Computed values

Sn2GeSeTe2 [P3m1, trigonal], (11-20) face, film thickness 8.5 Å
functional: r²SCAN
IP: 4.89 eV

lautite (CuAsS) [Pnma]
functional: vdW-DF-C09
DOS near EF (about ±0.4 eV): 0.086 states/eV per atom

BeNaAs [P63/mmc, hexagonal], (11-20) face, film thickness 7.6 Å
functional: r²SCAN
IP: 4.76 eV

TiSnS4 [C2/m], sheet, 3 layers
functional: optB86b-vdW
remark: doubtful
DOS near EF (about ±0.2 eV): 0.164 states/eV per atom

Ga4Sb3Bi [P-4m2, tetragonal], Si dopant on a Ga site (next to 2 Bi and 2 Sb), 1 in every 16 substituted
functional: GGA-PBE
ΔE_sub: 0.80 eV

BiAgAsI [R3m, rhombohedral], neutral I-on-Bi antisite defect, 28-atom simulation cell, with respect to the elemental phases
functional: PET-OMAD-S+D3(BJ) (machine-learned potential)
energy of formation: 0.29 eV

BaSb2O6 [P-31m], neutral Sb interstitial, 27-atom cell, from the pure elements
functional: GGA-PBEsol
energy of formation: 4.39 eV

MoTiN2 [P-3m1, trigonal], (11-20) face, film thickness 9.9 Å
functional: LDA
DOS near EF (about ±0.2 eV): 0.474 states/eV per atom

C40 tantalum disilicide
functional: GGA-PBE
DOS near EF (about ±0.2 eV): 0.367 states/eV per atom

MnS (manganese sulfide) [I-4m2, tetragonal], neutral N interstitial, supercell of 32 atoms, under manganese-rich conditions
functional: r²SCAN+rVV10
remark: doubtful: it includes the strain energy of another functional's geometry
energy of formation: 1.78 eV

Ni2B (dinickel boride) [I4/mcm, tetragonal], N dopant on a B site, 1 in every 8 substituted
functional: WC
DOS near EF (about ±0.4 eV): 0.678 states/eV per atom

SnSi7C8 [Pm], neutral H interstitial, 32-atom cell, from the pure elements
functional: GGA-PBEsol
remark: doubtful: it includes the strain energy of another functional's geometry
energy of formation: 2.35 eV